DFT results

AgCuSbS4 in Imma, 121Sb Mössbauer spectrum
functional: r2SCAN
isomer shift against InSb (Sb): 0.80 mm/s
quadrupole coupling (Sb): 0.92 mm/s
field gradient Vzz (Sb): -2.10 ×10²¹ V/m²

K₃Pu₃SbSe₈ in R3̄m, 121Sb Mössbauer spectrum
functional: r²SCAN+rVV10
isomer shift against InSb (Sb): -7.94 mm/s
quadrupole coupling (Sb): 1.84 mm/s
field gradient Vzz (Sb): -4.20 ×10²¹ V/m²
field gradient's asymmetry (Sb): 0.00